GGA-PBEsol gives rhombohedral LiLa$_{2}$FeO$_{6}$ (lithium lanthanum iron oxide) (R-3) (+1.5% uniaxial deformation along [0001], cell otherwise fixed) (remark: not the ground state) a mean electron effective mass of 1.13 m_e.